Simulation summary

Zn and Si co-doped wurtzite AlN (16.7% and 16.7% of cation sites, respectively), (0001) growth plane, +2% biaxial strain, one quasi-random Al32Zn8Si8N48 simulation cell, free of domain walls / r²SCAN (remark: not checked against measurements) / piezoelectric coefficient e33: 1.49 C/m2 / piezoelectric coefficient e31: -0.35 C/m2 / piezoelectric coefficient e15: -0.16 C/m2 / effective piezoelectric stress coefficient e31,f of a clamped film: -0.79 C/m2
La,Ti-codoped polar orthorhombic (Pca2_1) HfO2 with La on 12.5% and Ti on 6.25% of the cation sites and compensating vacancies on 3.12% of the O sites, stress-free, one Hf26La4Ti2O62 SQS, monodomain, 1 = long axis, 3 = polarization direction with fluorite as the nonpolar reference / r²SCAN (remark: not checked against measurements; the polar phase is strongly distorted; functionals disagree widely) / piezoelectric coefficient e33: -0.99 C/m2
wurtzite AlN with In on 50% of the cation sites, stress-free, one quasi-random Al24In24N48 cell, single domain / LDA (remark: not checked against measurements) / piezoelectric coefficient e33: 1.34 C/m2 / piezoelectric coefficient e31: -0.62 C/m2 / piezoelectric coefficient e15: -0.43 C/m2 / effective piezoelectric stress coefficient e31,f of a clamped film: -1.08 C/m2
Sr and Ti co-doped wurtzite AlN (4.17% and 4.17% of cation sites, respectively), cell and ions relaxed to zero stress, one Al44Sr2Ti2N48 SQS cell, single ferroelectric domain / r²SCAN (remark: not checked against measurements) / piezoelectric coefficient e33: 1.58 C/m2 / piezoelectric coefficient e31: -0.51 C/m2 / piezoelectric coefficient e15: -0.32 C/m2 / effective piezoelectric stress coefficient e31,f of a clamped film: -1.03 C/m2
vacancy-compensated Ga-doped Pca2₁ ZrO2, Ga on 6.25% of cation sites and vacancies on 1.56% of O sites, stress-free, one Zr30Ga2O63 SQS, monodomain, 1 = long axis, 3 = polarization direction with fluorite as the nonpolar reference / PBEsol (remark: not checked against measurements) / piezoelectric coefficient e33: -1.23 C/m2 / piezoelectric coefficient e31: -1.10 C/m2 / piezoelectric coefficient e32: -1.85 C/m2 / piezoelectric coefficient e15: -0.22 C/m2 / piezoelectric coefficient e24: 1.04 C/m2
Pca2₁ ZrO2 with Mg on 3.12% and Ta on 6.25% of the cation sites, stress-free, one Zr29Ta2MgO64 SQS, monodomain, 1 = long axis, 3 = polarization direction with fluorite as the nonpolar reference / r2SCAN+rVV10 (remark: not checked against measurements) / piezoelectric coefficient e33: -1.68 C/m2 / piezoelectric coefficient e31: -1.86 C/m2 / piezoelectric coefficient e32: -1.91 C/m2 / piezoelectric coefficient e15: -0.28 C/m2 / piezoelectric coefficient e24: 0.73 C/m2
wurtzite AlN with Lu on 8.33% of the cation sites, stress-free, one quasi-random Al44Lu4N48 cell, single domain / LDA (remark: not checked against measurements) / piezoelectric coefficient e33: 1.85 C/m2 / piezoelectric coefficient e31: -0.71 C/m2 / piezoelectric coefficient e15: -0.35 C/m2 / effective piezoelectric stress coefficient e31,f of a clamped film: -1.42 C/m2
wurtzite-structure AlN alloyed with B at 16.7% cation-site occupancy, B atoms filling entire columns along c, no applied stress or strain, Al40B8N48 cell, mono-domain / PBEsol (remark: not checked against measurements) / piezoelectric coefficient e33: 1.61 C/m2 / piezoelectric coefficient e31: -0.60 C/m2 / piezoelectric coefficient e15: -0.25 C/m2 / effective piezoelectric stress coefficient e31,f of a clamped film: -1.14 C/m2
Ca and Zr co-doped wurtzite AlN (16.7% and 16.7% of cation sites, respectively), cell and ions relaxed to zero stress, one Al32Ca8Zr8N48 SQS cell, single ferroelectric domain / PBEsol (remark: not checked against measurements) / piezoelectric coefficient e33: 1.93 C/m2 / piezoelectric coefficient e31: -0.75 C/m2 / piezoelectric coefficient e15: -0.34 C/m2 / effective piezoelectric stress coefficient e31,f of a clamped film: -1.85 C/m2
wurtzite GaN with Gd on 16.7% of the cation sites, (0001) film at +1% biaxial strain, one quasi-random Ga40Gd8N48 cell, single domain / r²SCAN (remark: not checked against measurements) / piezoelectric coefficient e33: 1.34 C/m2 / piezoelectric coefficient e31: -0.45 C/m2 / piezoelectric coefficient e15: -0.26 C/m2 / effective piezoelectric stress coefficient e31,f of a clamped film: -0.97 C/m2
Zn and Si co-doped wurtzite Al0.67Sc0.33N (2.08% and 2.08% of cation sites, respectively), cell and ions relaxed to zero stress, one Al30Sc16SiZnN48 SQS cell, single ferroelectric domain / r2SCAN+rVV10 (remark: not checked against measurements) / piezoelectric coefficient e33: 2.54 C/m2 / piezoelectric coefficient e31: -0.73 C/m2 / piezoelectric coefficient e15: -0.25 C/m2 / effective piezoelectric stress coefficient e31,f of a clamped film: -2.34 C/m2
Pca2₁ HfO2 with Sc on 3.12% and Nb on 3.12% of the cation sites, stress-free, one Hf30ScNbO64 SQS, monodomain, 1 = long axis, 3 = polarization direction with fluorite as the nonpolar reference / HSE06 (remark: not checked against measurements) / piezoelectric coefficient e33: -1.31 C/m2 / piezoelectric coefficient e31: -2.03 C/m2 / piezoelectric coefficient e32: -1.47 C/m2 / piezoelectric coefficient e15: -0.34 C/m2 / piezoelectric coefficient e24: 0.56 C/m2
polar orthorhombic (Pca21) ZrO2 with Ge on 6.25% of the cation sites, (001) film at +2% biaxial strain, one quasi-random Zr30Ge2O64 cell, single domain, axis 1 the long one and 3 along the polarization as counted from fluorite / r2SCAN+rVV10 (remark: not checked against measurements) / piezoelectric coefficient e33: -2.29 C/m2 / piezoelectric coefficient e31: -2.93 C/m2 / piezoelectric coefficient e32: -2.00 C/m2 / piezoelectric coefficient e15: -0.54 C/m2 / piezoelectric coefficient e24: 0.79 C/m2
vacancy-compensated Y-doped Pca2₁ HfO2, Y on 6.25% of cation sites and vacancies on 1.56% of O sites, (001) film, -3% biaxial strain, Hf30Y2O63 SQS cell, single domain, axis 1 = long axis, axis 3 ∥ P (fluorite reference) / PBEsol (remark: not checked against measurements; functionals disagree widely) / piezoelectric coefficient e33: -0.48 C/m2
wurtzite AlN with La on 33.3% of the cation sites, (0001) film at -1% biaxial strain, one quasi-random Al32La16N48 cell, single domain / r²SCAN (remark: not checked against measurements) / piezoelectric coefficient e33: 0.91 C/m2 / piezoelectric coefficient e31: -0.81 C/m2 / piezoelectric coefficient e15: -0.83 C/m2 / effective piezoelectric stress coefficient e31,f of a clamped film: -1.20 C/m2
Sb-doped wurtzite GaN with Sb on 33.3% of cation sites, cell and ions relaxed to zero stress, one Ga32Sb16N48 SQS cell, single ferroelectric domain / HSE06 (remark: not checked against measurements; functionals disagree widely) / piezoelectric coefficient e33: -2.18 C/m2
Y-doped wurtzite GaN with Y on 8.33% of cation sites, (0001) growth plane, -1% biaxial strain, one quasi-random Ga44Y4N48 simulation cell, free of domain walls / LDA (remark: not checked against measurements) / piezoelectric coefficient e33: 1.00 C/m2 / piezoelectric coefficient e31: -0.62 C/m2 / piezoelectric coefficient e15: -0.40 C/m2 / effective piezoelectric stress coefficient e31,f of a clamped film: -0.96 C/m2
vacancy-compensated Ca-doped Pca2₁ ZrO2, Ca on 3.12% of cation sites and vacancies on 1.56% of O sites, (111) film, -1% biaxial strain, Zr31CaO63 SQS cell, single domain, axis 1 = long axis, axis 3 ∥ P (fluorite reference) / LDA (remark: not checked against measurements) / piezoelectric coefficient e33: -1.92 C/m2 / piezoelectric coefficient e31: -0.72 C/m2 / piezoelectric coefficient e32: -1.79 C/m2 / piezoelectric coefficient e15: -0.08 C/m2 / piezoelectric coefficient e24: 0.74 C/m2
Ca and Hf co-doped wurtzite GaN (16.7% and 16.7% of cation sites, respectively), (0001) growth plane, 0% biaxial strain, one quasi-random Ga32Ca8Hf8N48 simulation cell, free of domain walls / r2SCAN+rVV10 (remark: not checked against measurements) / piezoelectric coefficient e33: 1.42 C/m2 / piezoelectric coefficient e31: -0.59 C/m2 / piezoelectric coefficient e15: -0.30 C/m2 / effective piezoelectric stress coefficient e31,f of a clamped film: -1.31 C/m2
Y-doped wurtzite Al0.67Sc0.33N with Y on 16.7% of cation sites, (0001) growth plane, +3% biaxial strain, one quasi-random Al24Sc16Y8N48 simulation cell, free of domain walls / r²SCAN (remark: not checked against measurements) / piezoelectric coefficient e33: 3.75 C/m2 / piezoelectric coefficient e31: -0.68 C/m2 / piezoelectric coefficient e15: -0.06 C/m2 / effective piezoelectric stress coefficient e31,f of a clamped film: -3.95 C/m2
polar orthorhombic (Pca21) Hf0.5Zr0.5O2 with Si on 6.25% of the cation sites, (111) film at -1% biaxial strain, one quasi-random Hf15Zr15Si2O64 cell, single domain, axis 1 the long one and 3 along the polarization as counted from fluorite / LDA (remark: not checked against measurements) / piezoelectric coefficient e33: -2.14 C/m2 / piezoelectric coefficient e31: -1.67 C/m2 / piezoelectric coefficient e32: -1.80 C/m2 / piezoelectric coefficient e15: -0.32 C/m2 / piezoelectric coefficient e24: 1.15 C/m2
wurtzite Al0.75Sc0.25N with Y on 16.7% of the cation sites, (0001) film at -1% biaxial strain, one quasi-random Al28Sc12Y8N48 cell, single domain / PBEsol (remark: not checked against measurements) / piezoelectric coefficient e33: 2.42 C/m2 / piezoelectric coefficient e31: -0.79 C/m2 / piezoelectric coefficient e15: -0.38 C/m2 / effective piezoelectric stress coefficient e31,f of a clamped film: -2.45 C/m2
Y-doped wurtzite AlN with Y on 16.7% of cation sites, cell and ions relaxed to zero stress, one Al40Y8N48 SQS cell, single ferroelectric domain / r²SCAN (remark: not checked against measurements) / piezoelectric coefficient e33: 1.74 C/m2 / piezoelectric coefficient e31: -0.72 C/m2 / piezoelectric coefficient e15: -0.38 C/m2 / effective piezoelectric stress coefficient e31,f of a clamped film: -1.41 C/m2
Al,Sc-codoped polar orthorhombic (Pca2_1) HfO2 with Al on 6.25% and Sc on 6.25% of the cation sites and compensating vacancies on 3.12% of the O sites, stress-free, one Hf28Al2Sc2O62 SQS, monodomain, 1 = long axis, 3 = polarization direction with fluorite as the nonpolar reference / LDA (remark: not checked against measurements; the polar phase is strongly distorted; functionals disagree widely) / piezoelectric coefficient e33: -0.20 C/m2